Calculated properties

binary-encounter-Bethe (BEB) theory on G0W0 levels//ωB97X-D3(BJ) predicts that gaseous TeI2 (name: tellurium diiodide) (remark: not checked against measurements) has a 70 eV total electron ionisation (EI) cross-section of 16.4 Å², a 100 eV total electron ionisation (EI) cross-section of 14.8 Å², a 200 eV total electron ionisation (EI) cross-section of 10.5 Å², a 500 eV total electron ionisation (EI) cross-section of 5.65 Å² and a 1000 eV total electron ionisation (EI) cross-section of 3.30 Å². binary-encounter-Bethe (BEB) theory on G0W0 levels//ωB97X-D3(BJ) predicts that gaseous SiCl(NHMe) (name: chloro(methylamido)silicon) (remark: not checked against measurements) has a 70 eV total electron ionisation (EI) cross-section of 12.5 Å², a 100 eV total electron ionisation (EI) cross-section of 11.9 Å², a 200 eV total electron ionisation (EI) cross-section of 9.13 Å², a 500 eV total electron ionisation (EI) cross-section of 5.22 Å² and a 1000 eV total electron ionisation (EI) cross-section of 3.13 Å². binary-encounter-Bethe (BEB) theory on G0W0 levels//ωB97X-D3(BJ) gives gaseous GaI3 (name: gallium triiodide) (remark: not checked against measurements) a 70 eV total electron ionisation (EI) cross-section of 18.7 Å², a 100 eV total electron ionisation (EI) cross-section of 17.2 Å², a 200 eV total electron ionisation (EI) cross-section of 12.7 Å², a 500 eV total electron ionisation (EI) cross-section of 7.21 Å² and a 1000 eV total electron ionisation (EI) cross-section of 4.36 Å². binary-encounter-Bethe (BEB) theory on G0W0 levels//ωB97X-D3(BJ) gives gaseous tBuI (name: tert-butyl iodide) (remark: not checked against measurements) a 70 eV total electron ionisation (EI) cross-section of 17.2 Å², a 100 eV total electron ionisation (EI) cross-section of 16.3 Å², a 200 eV total electron ionisation (EI) cross-section of 12.4 Å², a 500 eV total electron ionisation (EI) cross-section of 7.07 Å² and a 1000 eV total electron ionisation (EI) cross-section of 4.23 Å².